Simulation summary

compound  space group  functional  remark  calculated VBM–CBM gap [eV]
paralaurionite (lead chloride hydroxide)  -  HSE06  -  3.82
As7In8Sb  F-43m, no. 216  r2SCAN  without spin-orbit coupling  0.00